When Pt4ZrHfSc2La2 (C222, no. 21) is calculated with HSEsol+SOC, the density of states N(E) averaged over approximately EF ± 0.2 eV is 0.668 states/eV per atom.

When CoCa8 (Fm-3m, no. 225) (+1.5% [110] uniaxial strain) is calculated with GAM (remark: doubtful), the density of states N(E) averaged over approximately EF ± 0.2 eV is 0.934 states/eV per atom.

We ran rev-vdW-DF2 on 1T''-VTe2 (C2/m, no. 12) (+1% (010) biaxial strain) and found that its density of states N(E) averaged over approximately EF ± 0.2 eV is 0.595 states/eV per atom, its elastic strain energy is 1.242 meV/atom and its average in-plane stress (tensile positive) is 0.817 GPa.

We ran SOGGA11 on γ′-Co3Ti (uniaxial ε_[111] = +2.4%, ε⊥ = 0) and found that its density of states N(E) averaged over approximately EF ± 0.2 eV is 1.298 states/eV per atom, its Fermi velocity averaged over the Fermi surface is 2.106 10⁵ m/s, its spin polarization near the Fermi level is -74.77 %, its highest spin moment of any atom is 1.092 μB, its elastic strain energy is 5.586 meV/atom and its σ_uniaxial (tensile > 0) is 6.890 GPa.

When Cr3W2N5 (P-6m2, no. 187) is calculated with TM, the density of states N(E) averaged over approximately EF ± 0.2 eV is 0.827 states/eV per atom.

We ran HSE on SnSi2C2 (R3m, no. 160) and found that its density of states N(E) averaged over approximately EF ± 0.2 eV is 0.092 states/eV per atom.

We ran vdW-DF-C09 on BiLa5Se4 (I4/m, no. 87) and found that its density of states N(E) averaged over approximately EF ± 0.2 eV is 0.567 states/eV per atom.

When Pt3LuGe (P4mm, no. 99) is calculated with r²SCAN, the density of states N(E) averaged over approximately EF ± 0.2 eV is 0.346 states/eV per atom, the shear modulus (VRH average) is 48.92 GPa, the VRH Young's modulus is 130.8 GPa, the elastic stiffness c11 is 204.2 GPa, the elastic stiffness c12 is 106.6 GPa and the elastic stiffness c13 is 92.23 GPa.

When PdSe (R-3m, no. 166) (using the PtSe cell parameters) is calculated with rVV10, the density of states N(E) averaged over approximately EF ± 0.2 eV is 0.617 states/eV per atom, the Fermi velocity averaged over the Fermi surface is 5.896 10⁵ m/s, the shear modulus (VRH average) is 15.11 GPa, the VRH Young's modulus is 41.54 GPa, the elastic stiffness c11 is 92.63 GPa and the elastic stiffness c12 is 60.96 GPa.

When Al4Co3Rh (P4/mmm, no. 123) is calculated with r²SCAN, the density of states N(E) averaged over approximately EF ± 0.2 eV is 0.434 states/eV per atom.

When Pd6InTe (P4/mmm, no. 123) (+1% [110] uniaxial strain) is calculated with optB88-vdW, the density of states N(E) averaged over approximately EF ± 0.2 eV is 0.613 states/eV per atom, the elastic strain energy is 0.482 meV/atom and the σ_uniaxial (tensile > 0) is 0.948 GPa.

We ran r²SCAN on Au5Cr3 (Cmmm, no. 65) (+1.5% (001) biaxial strain) (remark: not the ground state) and found that its density of states N(E) averaged over approximately EF ± 0.2 eV is 0.463 states/eV per atom, its spin polarization near the Fermi level is 33.31 % and its highest spin moment of any atom is 3.941 μB.

When PtCuSc3 (P2/m, no. 10) is calculated with vdW-DF3-opt2, the density of states N(E) averaged over approximately EF ± 0.2 eV is 0.949 states/eV per atom.

We ran SCAN on TaNbVN3 (P3m1) (+1.5% biaxial strain in the (0001) plane, other dimensions held) and found that its density of states N(E) averaged over approximately EF ± 0.2 eV is 0.099 states/eV per atom.

We ran GGA-PBEsol on Co2AgAl (P4/mmm) (on the lattice of Co2CuAl) and found that its density of states N(E) averaged over approximately EF ± 0.2 eV is 1.020 states/eV per atom, its Fermi velocity averaged over the Fermi surface is 2.258 10⁵ m/s, its spin polarization near the Fermi level is -67.25 % and its highest spin moment of any atom is 0.934 μB.

When Y2Co5P2 (P4/mmm) is calculated with LDA, the density of states N(E) averaged over approximately EF ± 0.2 eV is 0.679 states/eV per atom, the spin polarization near the Fermi level is -34.35 % and the highest spin moment of any atom is 0.495 μB.

We ran r²SCAN on Rh5Ta3 (Cmmm, no. 65) and found that its density of states N(E) averaged over approximately EF ± 0.2 eV is 0.716 states/eV per atom.

When Au5Cu (P2/m, no. 10) is calculated with BEEF-vdW, the density of states N(E) averaged over approximately EF ± 0.2 eV is 0.271 states/eV per atom.

When Co5RuW2 (Amm2, no. 38) (uniaxial ε_[010] = +3%, ε⊥ = 0) is calculated with r2SCAN+rVV10, the density of states N(E) averaged over approximately EF ± 0.2 eV is 0.888 states/eV per atom.

We ran AM05 on BaTlO3 (Pm-3m) and found that its density of states N(E) averaged over approximately EF ± 0.2 eV is 0.458 states/eV per atom.

We ran r²SCAN on CdRh2Nd (Pmma, no. 51) and found that its density of states N(E) averaged over approximately EF ± 0.2 eV is 0.851 states/eV per atom.

We ran mBEEF on Bi5As4Te (Immm, no. 71) (under 2 GPa) and found that its density of states N(E) averaged over approximately EF ± 0.2 eV is 0.349 states/eV per atom.

When Ru3Mo2W3 (Pm, no. 6) (under 20 GPa) is calculated with GGA-PBEsol, the density of states N(E) averaged over approximately EF ± 0.2 eV is 0.935 states/eV per atom.

When TaNi6Cd (P4/mmm) is calculated with HSE, the density of states N(E) averaged over approximately EF ± 0.2 eV is 0.288 states/eV per atom.

We ran BEEF-vdW on Ba2WCuO6 (I4/mmm) and found that its density of states N(E) averaged over approximately EF ± 0.2 eV is 0.094 states/eV per atom, its spin polarization near the Fermi level is -10.92 % and its highest spin moment of any atom is 0.604 μB.

We ran r²SCAN on Al2CoIr2FeZr2 (P-4m2, no. 115) (using the Ti2FeIr2CoAl2 cell parameters) and found that its density of states N(E) averaged over approximately EF ± 0.2 eV is 0.141 states/eV per atom, its spin polarization near the Fermi level is 74.84 % and its highest spin moment of any atom is 1.196 μB.

We ran TPSS on NbFeIrNi (Pmmm) (-4.5% biaxial strain in the (001) plane, other dimensions held) and found that its density of states N(E) averaged over approximately EF ± 0.2 eV is 0.561 states/eV per atom, its Fermi velocity averaged over the Fermi surface is 4.062 10⁵ m/s, its spin polarization near the Fermi level is -34.65 % and its highest spin moment of any atom is 1.593 μB.

When Co3Sc4 (R-3m, no. 166) is calculated with HSE, the density of states N(E) averaged over approximately EF ± 0.2 eV is 0.509 states/eV per atom, the shear modulus (VRH average) is 42.61 GPa, the VRH Young's modulus is 112.3 GPa, the elastic stiffness c11 is 160.8 GPa, the elastic stiffness c12 is 73.43 GPa and the elastic stiffness c13 is 81.91 GPa.

When ZnPdIrCa2 (Imm2, no. 44) is calculated with GGA-PBEsol, the density of states N(E) averaged over approximately EF ± 0.2 eV is 0.367 states/eV per atom.

We ran LDA on HfPd2CoSi4 (Pm) and found that its density of states N(E) averaged over approximately EF ± 0.2 eV is 0.369 states/eV per atom.

We ran HSE on Ni2PdPtFe6 (P4mm, no. 99) ((001) plane strained biaxially by -4.5%, remaining dimensions unchanged) and found that its density of states N(E) averaged over approximately EF ± 0.2 eV is 0.341 states/eV per atom, its spin polarization near the Fermi level is -43.21 % and its highest spin moment of any atom is 3.244 μB.

When Co2PdCuO4 (P2/m, no. 10) is calculated with LDA, the density of states N(E) averaged over approximately EF ± 0.2 eV is 0.282 states/eV per atom.